DFT results

Calculations on a bilayer of α-In2Se3-type In2S3 (fourfold side down) on α-In2Se3-type In2S3 (fourfold side up) in AcBbA AbBcA stacking (1 GPa out-of-plane compression, bottom-to-top site notation, anions capitalized) with rev-vdW-DF2 (remark: not checked against measurements; a layer's own planes slip at some shifts, so it may keep its form only by symmetry) yield an energy (enthalpy) relative to AcBbA BcCaB stacking of 148.99 meV per unit cell and an interlayer spacing between the facing atomic planes of 3.519 Å.